Compound; Case; Functional; Remark; Shortest oxygen–molybdenum distance, from the molecule to the surface [Å]; Percentage elongation of the most stretched Ru-O bond of the adsorbate [%]; net Bader charge on the adsorbed molecule [e]
Mo(110) with a (2×1) overlayer of 0.5 ML O in threefold hollow sites; RuO4 adsorbed, 1.12 nm² cell; r²SCAN+rVV10; "includes a rearrangement of the surface; the adsorbed molecule has a nearly broken bond"; 2.06; 22; -2.33